We ran r²SCAN on NbIrB3 (Cmcm) and found that its mean Bader charge (Nb) is 1.48 e, its mean Bader charge (Ir) is -0.28 e and its mean Bader charge (B) is -0.40 e.
We ran r²SCAN on intermetallic Ni3RhGa4 (R3) and found that its mean Bader charge (Ni) is -0.27 e, its mean Bader charge (Rh) is -0.78 e and its mean Bader charge (Ga) is 0.40 e.
We ran r²SCAN on LaNi2Ga5 (Immm) and found that its mean Bader charge (La) is 1.52 e, its mean Bader charge (Ni) is -0.70 e and its mean Bader charge (Ga) is -0.02 e.
We ran r²SCAN on Mg4RuIrSi2 (magnesium ruthenium iridium silicide) (P-6m2) and found that its mean Bader charge (Mg) is 1.54 e, its mean Bader charge (Ru) is -2.86 e, its mean Bader charge (Ir) is -3.43 e and its mean Bader charge (Si) is 0.06 e.
When GdPt3 (Pm-3m) is calculated with r²SCAN, the mean Bader charge (Gd) is 1.65 e and the mean Bader charge (Pt) is -0.55 e.
We ran r²SCAN+U on brownmillerite-type Ca2MnAlO5 and found that its mean Bader charge (Ca) is 1.59 e, its mean Bader charge (Mn) is 1.80 e, its mean Bader charge (Al) is 2.55 e and its mean Bader charge (O) is -1.51 e.
We ran r²SCAN on inverse spinel MgGa2O4 (Imma) and found that its mean Bader charge (Mg) is 1.75 e, its mean Bader charge (Ga) is 1.96 e and its mean Bader charge (O) is -1.42 e.
When Co3Sn5Ge (cobalt tin germanide) (C2/m) is calculated with r²SCAN, the mean Bader charge (Co) is -0.49 e, the mean Bader charge (Sn) is 0.29 e and the mean Bader charge (Ge) is 0.00 e.